First-principles data

formula  symmetry  case  functional  ionization potential (IP) [eV]
ZnHgCdTe3(010) surface  Imm2  9.0 Å thick film  r2SCAN meta-GGA  5.32
ordered Sc0.8In0.2N(110) surface  I4/mmm  4.5 Å thick film  WC  3.54
ordered Ga0.4In0.6As(11-20) surface  R3m  8.4 Å thick film  DFT (PBEsol)  4.95
NaBaBi  P-62m  (10-10) surface, 22.3 Å film  DFT (PBEsol)  2.72